Calculated properties

When the gas-phase protolysis Cu(iPr-amd) + HI → CuI + HiPr-amd (HiPr-amd: N,N'-diisopropylacetamidine, iPr-amd: N,N'-diisopropylacetamidinate) is calculated with ωB97X-D3(BJ), the d(Cu–I) of the new bond in the first product is 2.37 angstrom, the Cu–I Mayer bond order in the first product (new bond) is 1.04, the Cu Hirshfeld charge (first product) is 0.36 e, the d(H–N) of the new bond in the second product is 1.01 angstrom and the Mayer bond order of the second product's new hydrogen–nitrogen bond is 0.98.